Computed values

1. MgZnO2 (Pmc2_1, no. 26), under uniaxial strain of +1% in the [100] direction: r2SCAN+D3(BJ)-ATM mean high-frequency relative permittivity 3.394, polarization-averaged long-wavelength refractive index 1.842
2. PdNi3GeSi3 (Pm, no. 6), under uniaxial strain of +1% in the [010] direction: DFT-PBE volume per atom 13.4 Å³ per atom
3. Sr2HfZrO6 (P4/mmm, no. 123): HSE06@PBE calculated minimum direct band gap 5.693 eV
4. AuGaSe2 (P3m1, no. 156): PET-OMAD-S (machine-learned potential) volume per atom 24.9 Å³ per atom
5. CrTa2VO8 (Cmmm): PBE+U highest spin magnetic moment among all atomic sites 2.940 μ_B
6. Sr2HfTiO6 (Amm2): PBEsol+U electron effective mass m* 1.81 m₀
7. Al6N5As (P3m1): DFT-PBEsol formation energy from the elements -1.16 eV/atom
8. Ge3Si11 (R3m), +1% uniaxial strain along [0001], other dimensions held: revTPSS calculated bandgap 0.20 eV